DFT results

PBE predicts that the (010) face of indium aluminum arsenide In<sub>4</sub>AlAs<sub>5</sub> [Cm] (8.6 Å thick layer) has an ionisation energy of 5.00 eV.
HSE06@PBE gives a free-standing 2D crystal of S<sub>2</sub>Se<sub>4</sub>Sn<sub>3</sub> [R3] (1 monolayer) (remark: doubtful) an ionisation energy of 6.68 eV.
HSE03 gives the (100) surface of ZrTiO4 [I-4m2] (5.8 Å film) an ionisation energy of 7.50 eV.
rev-vdW-DF2 gives the (100) face of Al<sub>2</sub>As<sub>2</sub>In<sub>3</sub>Sb<sub>3</sub> [Imm2] (6.7 Å thick layer) an ionisation energy of 4.74 eV.